Computed values

According to DFT-r2SCAN, monoclinic Sr5Zn5Ga2 (C2/m) has a λ_dip (reflectance) of 460 nm and a dip reflectance of 47 %.

According to DFT-r2SCAN, tetragonal Sc2Ag2In (P4/mbm) has a λ_dip (reflectance) of 400 nm and a dip reflectance of 42 %.

At the DFT-r2SCAN level, La2MgRh4Ga3 (P-4m2) shows a λ_dip (reflectance) of 650 nm and a dip reflectance of 53 %.

At the DFT-r2SCAN level, Ba3MgIn2 (P4/mmm) shows a λ_dip (reflectance) of 400 nm and a dip reflectance of 45 %.

At the DFT-r2SCAN level, La3Cu4P4F2 (I4/mmm) shows a λ_dip (reflectance) of 440 nm and a dip reflectance of 39 %.

At the DFT-r2SCAN level, ScIn4 (I4/m) shows a λ_dip (reflectance) of 610 nm and a dip reflectance of 67 %.

At the DFT-r2SCAN level, tetragonal Sr2Pd4GeAs3 (P-4m2) shows a λ_dip (reflectance) of 410 nm and a dip reflectance of 21 %.

At the DFT-r2SCAN level, BaMg4Ge2 (P42/mnm) shows a λ_dip (reflectance) of 440 nm and a dip reflectance of 54 %.

At the DFT-r2SCAN level, orthorhombic ErAsSe (Pnma) shows a λ_dip (reflectance) of 420 nm and a dip reflectance of 30 %.

According to DFT-r2SCAN, tetragonal HfZr2InN (P4/mmm) has a λ_dip (reflectance) of 680 nm and a dip reflectance of 43 %.

At the DFT-r2SCAN level, hexagonal La2Pd2GeAs (P-6m2) shows a λ_dip (reflectance) of 520 nm and a dip reflectance of 33 %.

According to DFT-r2SCAN, Ti3Ta4Nb4 (C2/m) has a λ_dip (reflectance) of 540 nm and a dip reflectance of 46 %.

According to DFT-r2SCAN, CaTaB4 (P6/mmm) has a λ_dip (reflectance) of 450 nm and a dip reflectance of 38 %.

At the DFT-r2SCAN level, cubic Mn2RuSi (F-43m) shows a λ_dip (reflectance) of 570 nm and a dip reflectance of 47 %.

At the DFT-r2SCAN level, hexagonal YPtSi (P-6m2) shows a λ_dip (reflectance) of 400 nm and a dip reflectance of 16 %.

At the r2SCAN+rVV10 level, ZrTiTe4 (P2/m) shows a λ_dip (reflectance) of 550 nm and a dip reflectance of 30 %.

According to DFT-r2SCAN, tetragonal La6Sn3O2 (I4/mmm) has a λ_dip (reflectance) of 530 nm and a dip reflectance of 38 %.

According to r2SCAN+U, Sr2CoFeO6 (Cmmm) has a λ_dip (reflectance) of 520 nm and a dip reflectance of 32 %.

At the DFT-r2SCAN level, rhombohedral Sc4Ru2PdSn (R-3m) shows a λ_dip (reflectance) of 620 nm and a dip reflectance of 40 %.

According to DFT-r2SCAN, tetragonal Y3Au2Zn (P4/mmm) has a λ_dip (reflectance) of 400 nm and a dip reflectance of 35 %.

At the DFT-r2SCAN level, orthorhombic Ca2RhIrN2 (Pmmm) shows a λ_dip (reflectance) of 490 nm and a dip reflectance of 41 %.

At the DFT-r2SCAN level, Sc4Sb2O (I4/mmm) shows a λ_dip (reflectance) of 570 nm and a dip reflectance of 28 %.

At the DFT-r2SCAN level, orthorhombic Sc6RuIr5 (Cmmm) shows a λ_dip (reflectance) of 420 nm and a dip reflectance of 32 %.

At the r2SCAN+rVV10 level, orthorhombic K3AgSe4 (Immm) shows a λ_dip (reflectance) of 590 nm and a dip reflectance of 7 %.

According to DFT-r2SCAN, tetragonal V2Co9Zn (P4/mmm) has a λ_dip (reflectance) of 460 nm and a dip reflectance of 62 %.

According to DFT-r2SCAN, tetragonal Sm2BiO2 (I4/mmm) has a λ_dip (reflectance) of 530 nm and a dip reflectance of 9 %.

At the DFT-r2SCAN level, hexagonal Zr3Ti3Ge2Si (P-62m) shows a λ_dip (reflectance) of 480 nm and a dip reflectance of 39 %.

At the DFT-r2SCAN level, tetragonal La2TiIr4Ge3 (P-4m2) shows a λ_dip (reflectance) of 690 nm and a dip reflectance of 44 %.

At the DFT-r2SCAN level, Ru2MoGe (P4/mmm) shows a λ_dip (reflectance) of 430 nm and a dip reflectance of 55 %.

At the DFT-r2SCAN level, orthorhombic Sr3Ca4Sn3N2 (Cmmm) shows a λ_dip (reflectance) of 620 nm and a dip reflectance of 36 %.

At the DFT-r2SCAN level, Sc8CP3S3 (R-3m) shows a λ_dip (reflectance) of 650 nm and a dip reflectance of 19 %.

At the DFT-r2SCAN level, ScRhSi2 (Pnma) shows a λ_dip (reflectance) of 720 nm and a dip reflectance of 47 %.